Calculated properties

Calculations on Ru on Zr's site in monoclinic ZrO2 (space group P21/c) (charge 0, spin 1, about C1 symmetry, nucleus: Zr with 7 O at 2.06 to 2.30 Å, 3.34 Å from the atom with the most spin) with DD-PBE0 on HSE06 geometries (remark: hardly checked against measurements for such a metal; the isotropic part is numerically unsure by about 3 MHz; the isotropic part lacks core polarization) yield an isotropic ⁹¹Zr hyperfine coupling a of -7.67 MHz.